Calculated properties

We ran r2SCAN meta-GGA on S at the Σ3 (111)[1-10] symmetric tilt grain boundary (coherent twin) in fcc Cu (substituting for Cu, 3.01 solute atoms per nm²) (remark: the solute's site lies off the boundary plane) and found that its min. S-Cu interatomic distance, d_min is 2.52 Å, its Q_Bader of solute S is -0.74 e and its GB expansion along the plane normal, referenced to the clean GB is 0.09 Å.

We ran r²SCAN on r²SCAN+rVV10 geometries on a surface Si atom (bonded to 2 Co and 2 Si, and to N of the adsorbate; level with the adsorbate-free surface's top heavy atom; one of 2 alike) beside intact adsorbed NH on bare CoSi2(111), ending in a Si-Co-Si trilayer (coverage 0.91 per nm²) (remark: a bond of the surface opens) and found that its Bader effective charge of silicon in the ground state is 0.64 e and its Bader charge of Si with the core hole (hole charge included) is -0.14 e.

We ran r²SCAN molecular dynamics on the N recoil in silicon nitride (Si3N4) (β-Si3N4 structure, off the threefold axes, bonded to 3 Si, 182-atom cell at 0 K, kicked about 3° off [10-10], 74° from pointing at a bonded neighbour, on a line that passes 0.2 Å from the N atom 4.2 Å ahead) (remark: not checked against measurements; from the kinematics of one head-on collision with a free atom) and found that its threshold Xe ion energy for any lasting displacement damage is 56.5 eV and its E_min of electrons to transfer E_d (any surviving defect) is 113 keV.

We ran HSE06-D3(BJ)//r²SCAN+rVV10 on the ligand transfer F* + HCOOH → HCOO* + HF, which hands HCOO to a top Ga atom (originally bonded to 3 F and 2 O) on fluorinated β-Ga2O3(010) with 11.6 F/nm² (1.37 nm² cell) (remark: not checked against measurements; the product has a lower form; the surface is metastable, as it has a lower form) and found that its energy of reaction between the separated reactants and the separated products is -0.71 eV and its product desorption energy is 0.76 eV.

We ran ωB97X-D3(BJ) on gaseous TaH2F3⁺ (doublet, rearranged, cation of: trifluorodihydridotantalum) and found that its Ta-H distance (min.) is 2.279 Å and its Ta-F distance (min.) is 1.811 Å.

When an O atom (in C2CoNO3; bonded to N) of reacted Co(CO)3(NO) (split into C2CoNO3 (on Rh) and CO (on Rh)) on bare Rh(111) surface (coverage 1.01 per nm²) is calculated with r²SCAN+rVV10 (remark: other products may be lower), the oxygen–nitrogen bond length is 1.15 Å and the z − z(top heavy atom of the adsorbate-free surface) is 4.3 Å.

We ran r2SCAN meta-GGA on an O atom (bonded to 1 In and 2 Ga; 3.91 Å from the defect) at interstitial H (charge +1; as a hydroxyl; nearest metals Ga at 2.5 Å, Zn at 2.5 Å, In at 3.0 Å, Ga at 3.4 Å and In at 3.4 Å) in amorphous In-Ga-Zn-O (In:Ga:Zn = 1:4:1) (remark: not checked against measurements; a learned potential made the glass; without the cell's charged background, about 0.2 eV higher per unit of positive charge; with the core hole its sign may differ) and found that its ΔE_B(O 1s, initial state) with respect to the pristine-film O average is -0.07 eV and its change in the atom's initial-state O 1s binding energy on introducing the defect is 0.16 eV.

When an O vacancy holding one H (charge 0; as H on metal; the missing O was bonded to 1 In, 2 Ga and 1 Zn; nearest metals Ga at 1.7 Å, Ga at 1.9 Å, Zn at 1.9 Å, In at 2.6 Å and Ga at 3.2 Å) in amorphous In-Ga-Zn-O (In:Ga:Zn = 1:3:6) is calculated with LAK on r²SCAN geometries (remark: not checked against measurements; a learned potential made the glass; this form is never the stable one in HSE06), the overall ESR hyperfine broadening from In, Ga and H nuclei (standard deviation σ) is 68.7 mT, the RMS field spread σ_B of the whole In, Ga and H EPR hyperfine pattern about its center of gravity (largest single-nucleus contribution excluded) is 43.6 mT and the participation ratio P of the spin distribution (~150-atom cell, whole cell = 1) is 0.055.